Simulation summary

When the reaction O-SbCl2* + H → O-SbCl* + HCl (ligand's removal by a hydrogen atom; following O-H* + SbCl3 → O-SbCl2* + HCl; the grafted Sb is bonded to one O of the surface) on silanol-terminated SiO₂(101) in the α-cristobalite structure, αOH = 4.9 OH/nm² (single silanols only) (surface supercell of 1.63 nm²) is calculated with transition-state theory on ωB97M-V//r2SCAN+rVV10 (remark: not checked against measurements), the lg(r/s⁻¹) per free surface site, gas → TS, 1 Torr, 100 °C is 1.0, the lg(r/s⁻¹) per free surface site, gas → TS, 1 Torr, 200 °C is 1.9, the lg(r/s⁻¹) per free surface site, gas → TS, 1 Torr, 300 °C is 2.5 and the lg(r/s⁻¹) per free surface site, gas → TS, 1 Torr, 400 °C is 2.9.